According to HSE, the Zr(La)-O(i) associate in hexagonal lanthanum sesquioxide (charge +2, spin 1/2, about C1 symmetry, nucleus: Zr with 6 O at 2.05 to 2.33 Å, part of the defect, 2.33 Å from the atom with the most spin) (remark: the isotropic part lacks core polarization) has an axial hyperfine parameter b of ⁹¹Zr (defined by A∥ = a + 2b) of 0.24 MHz. According to DD-PBE0 on HSE06 geometries, the C(O)-F(O) associate in monoclinic zirconium(IV) oxide [No. 14] (charge 0, spin 1/2, on the O site with 4 Zr at a mean 2.21 Å and the O site with 3 Zr at a mean 2.09 Å, about C1 symmetry, nucleus: Zr with 6 O at 2.07 to 2.33 Å and 1 C at 2.20 Å, 2.2 Å from the atom with the most spin) (remark: this charge is never the stable one; the isotropic part lacks core polarization) has an axial hyperfine parameter b of ⁹¹Zr (defined by A∥ = a + 2b) of -2.72 MHz. According to r2SCAN on HSE06 geometries, the N(O)-Ta(Hf) associate in ordered Hf0.5Zr0.5O2 [No. 7] (polar orthorhombic phase, Hf and Zr in alternate (001) planes, charge +1, spin 1/2, on the O site with 2 Hf and 1 Zr at a mean 2.11 Å, about C1 symmetry, nucleus: Zr with 6 O at 2.03 to 2.26 Å and 1 N at 2.28 Å, 2.28 Å from the atom with the most spin) (remark: hardly checked against measurements for such a metal; this charge is never the stable one; the isotropic part lacks core polarization; in a test radical the isotropic part was over 25% off the all-electron value) has an axial hyperfine parameter b of ⁹¹Zr (defined by A∥ = a + 2b) of -0.38 MHz. At the r2SCAN on HSE06 geometries level, a Zr(Al) center in wurtzite aluminium nitride (charge -1, spin 1, about C3v symmetry, nucleus: Zr with 5 N at 2.14 to 2.66 Å, part of the defect and with the most spin) (remark: hardly checked against measurements for such a metal; the orbital term is left out, and may be large; the isotropic part lacks core polarization; in a test radical the isotropic part was over 25% off the all-electron value) shows an axial hyperfine parameter b of ⁹¹Zr (defined by A∥ = a + 2b) of -5.76 MHz. According to r2SCAN on HSE06 geometries, the N(O)-Zr(Si) associate in quartz (silicon(IV) oxide) [No. 154] (charge +2, spin 1/2, about C1 symmetry, nucleus: Zr with 6 O at 1.87 to 2.89 Å and 1 N at 2.17 Å, part of the defect, 2.17 Å from the atom with the most spin) (remark: the isotropic part lacks core polarization; in a test radical the isotropic part was over 25% off the all-electron value) has an axial hyperfine parameter b of ⁹¹Zr (defined by A∥ = a + 2b) of -1.91 MHz. At the r2SCAN on HSE06 geometries level, Zr on Hf's site next to a vacancy of O in HfO2 [Pca21] (charge -1, spin 1/2, on the O site with 4 Hf at a mean 2.18 Å, about C1 symmetry, nucleus: Zr with 6 O at 2.10 to 2.42 Å, part of the defect and with the most spin) (remark: hardly checked against measurements for such a metal; the electron may be partly the host's own; the orbital term is left out, and may be large; the isotropic part lacks core polarization; in a test radical the isotropic part was over 25% off the all-electron value) shows an axial hyperfine parameter b of ⁹¹Zr (defined by A∥ = a + 2b) of 8.84 MHz. At the DD-PBE0 on HSE06 geometries level, the Al(Si)-N(O) associate in zircon-type ZrSiO4 (charge +3, spin 1/2, about C1 symmetry, nucleus: Zr with 8 O at 2.08 to 2.65 Å, 3.44 Å from the atom with the most spin) (remark: the isotropic part lacks core polarization) shows an axial hyperfine parameter b of ⁹¹Zr (defined by A∥ = a + 2b) of -1.65 MHz.